Simulation summary

At the DFT (r2SCAN) level, cobalt phosphosulfide in Pbca, orthorhombic (at 300 K) shows a lattice thermal conductivity κL of an individual 100 nm crystallite along the a axis of 22 W/mK, a b-axis κph within one 100 nm crystallite of 23 W/mK and an intragrain lattice thermal conductivity along c for a grain size of 100 nm of 18 W/mK.
At the DFT (r2SCAN) level, BaMnRhO6 in P312 (at 300 K) shows a lattice thermal conductivity κL of an individual 100 nm crystallite along the a axis of 5.4 W/mK, a b-axis κph within one 100 nm crystallite of 5.4 W/mK and an intragrain lattice thermal conductivity along c for a grain size of 100 nm of 2.2 W/mK.
At the r2SCAN+U level, CoMgO4Sn in Imma, orthorhombic (at 600 K) shows a lattice thermal conductivity κL of an individual 100 nm crystallite along the a axis of 5.1 W/mK, a b-axis κph within one 100 nm crystallite of 7.0 W/mK and an intragrain lattice thermal conductivity along c for a grain size of 100 nm of 5.0 W/mK.
At the DFT (r2SCAN) level, AlGd3S7V in P63, hexagonal (at 300 K) shows a lattice thermal conductivity κL of an individual 100 nm crystallite along the a axis of 1.1 W/mK, a b-axis κph within one 100 nm crystallite of 1.1 W/mK and an intragrain lattice thermal conductivity along c for a grain size of 100 nm of 1.9 W/mK.
According to r2SCAN+rVV10, Ga2Sb4Sr3 in C2/c, monoclinic (at 300 K) has a lattice thermal conductivity κL of an individual 100 nm crystallite along the a axis of 0.96 W/mK, a b-axis κph within one 100 nm crystallite of 1.1 W/mK and an intragrain lattice thermal conductivity along c for a grain size of 100 nm of 0.85 W/mK.
At the r2SCAN+rVV10 level, BaMnS2 in Cmcm, orthorhombic (at 300 K) shows a lattice thermal conductivity κL of an individual 100 nm crystallite along the a axis of 1.7 W/mK, a b-axis κph within one 100 nm crystallite of 1.0 W/mK and an intragrain lattice thermal conductivity along c for a grain size of 100 nm of 1.0 W/mK.
According to DFT (r2SCAN), CaO5Te2 in P21/c, monoclinic (at 300 K) has a lattice thermal conductivity κL of an individual 100 nm crystallite along the a axis of 1.2 W/mK, a b-axis κph within one 100 nm crystallite of 0.95 W/mK and an intragrain lattice thermal conductivity along c for a grain size of 100 nm of 1.4 W/mK.
At the r2SCAN+U level, CrF2O8P2V in P-1, triclinic (at 300 K) shows a lattice thermal conductivity κL of an individual 100 nm crystallite along the a axis of 7.5 W/mK, a b-axis κph within one 100 nm crystallite of 5.3 W/mK and an intragrain lattice thermal conductivity along c for a grain size of 100 nm of 7.7 W/mK.